Computed values

Formula & Symmetry & System & Method & Remark & Result \\
\hline
α-iron sesquioxide & R-3c & ion: Cu, by: interstitial, directions: 1 & a search for hops corrected in HSE06 (with a learned potential, which alone relaxed some or all structures) & here with no correction for the supercell's size & copper interstitial migration energy along the most favorable pathway (HSE06) 1.54 eV \\
(011)-oriented Ba1 O21 V8 surface & P-1 & - & r²SCAN & - & E_surf 0.28 J/m² \\
Ag2 K1 S4 Sb1 & I-42m & - & r2SCAN+rVV10 & - & theoretical bandgap 0.59 eV \\
Ca4 Li4 S5 Si2 & P-3m1 & vacant sulfur site (Va_S) & the study of a defect in HSE06 (with r2SCAN's lattice and size correction) & - & HSE06 donor charge transition level below the conduction band minimum 0.83 eV; HSE06-calculated depth ΔE of the deepest defect level from the closer of E_c and E_v 0.64 eV \\
TiCuGe & I4/mmm & - & r²SCAN & - & density 7.05 g cm⁻³; energy above the lowest-energy combination of other phases 11 meV per atom; cohesive energy E_c 4.62 eV atom⁻¹; DOS at the Fermi level 0.58 per eV per atom \\
(100)-oriented Cu1 O8 Sc5 surface & C2 & - & r²SCAN & - & E_surf 2.01 J/m² \\
Bi3 K1 Sr7 Te3 & R3 & - & r2SCAN+rVV10 & - & magnetic moment per atom 0.00 μB per atom \\
TlIn2F7 & C2/m & (001) surface & r2SCAN+rVV10 & - & E_surf 0.46 J/m² \\
(0001)-oriented Ba7 Ga3 surface & P63mc & - & r2SCAN+rVV10 & - & E_surf 0.43 J/m² \\
cadmium carbodiimide & R-3m & - & r2SCAN+rVV10 & - & E_f -0.05 eV atom⁻¹ \\
(110)-oriented Ba1 K1 O6 Sc1 W1 surface & P42/mmc & - & r²SCAN & - & E_surf 1.11 J/m² \\
CoAl6 & Cmcm & - & r²SCAN & - & V/N 14.7 Å³ per atom \\
Li6MgTe4 & R-3m & (01-15) surface & HSE06, as a correction to r2SCAN+rVV10 & - & HSE06 ionisation potential (IP) 4.80 eV; depth of the HSE06 conduction band minimum below the vacuum level 1.88 eV \\
Mo1 Nb1 Ti1 & P3m1 & - & PBEsol & - & K_0 186 GPa \\
Cu1 O3 Pt2 & Cccm & - & r²SCAN & - & maximum local moment m_max 0.58 μ_B; saturation magnetization 0.00 T; lowest energy among non-FM spin configurations, referenced to FM -33 meV per magnetic atom \\
Ba1 Co1 Fe8 Si4 & I4/mcm & - & r²SCAN & - & shear modulus μ 64 GPa; Young's modulus 156 GPa \\